At the r²SCAN on HSE06 geometries level, vanadium substituting for Si in β-silicon nitride (P63/m, No. 176) (charge -1, spin 1, about Cs symmetry, nucleus: N with 2 Si at 1.68 Å and 1 V at 1.88 Å, 1.88 Å from the atom with the most spin) shows a ¹⁴N quadrupole coupling constant e²qQ/h of 1.22 MHz and a N↑ − N↓ in the atom's Voronoi cell of 0.009 electrons.